Relaxed structures from a DFT study of the gas-phase insertion MoCp2Cl2 + SiH2 → Mo(SiH2Cl)Cp2Cl

They can include metastable forms and fragments. Learned potentials proposed many of the starting structures.

The reactants' complex (10 C, 2 Cl, 12 H, 1 Mo and 1 Si atoms, singlet), relaxed in ωB97X-D3(BJ):
26
pbc="F F F"
Mo 0.411 -0.107 -0.313
C -0.781 1.781 -1.096
H -1.597 1.677 -1.809
C -0.908 1.639 0.313
H -1.84 1.504 0.858
C 0.406 1.785 0.858
H 0.639 1.824 1.919
C 1.344 1.943 -0.218
H 2.42 2.091 -0.142
C 0.578 1.967 -1.418
H 0.983 2.029 -2.424
C -0.134 -2.067 0.865
H -1.102 -2.538 0.7
C 1.044 -2.227 0.079
H 1.151 -2.888 -0.777
C 2.061 -1.354 0.595
H 3.08 -1.263 0.227
C 1.47 -0.635 1.66
H 1.978 0.109 2.27
C 0.107 -1.062 1.813
H -0.631 -0.669 2.511
Cl 1.632 -0.597 -2.36
Cl -1.403 -1.074 -1.676
Si -3.264 -0.88 -0.29
H -4.123 -1.53 -1.359
H -3.522 0.542 -0.784
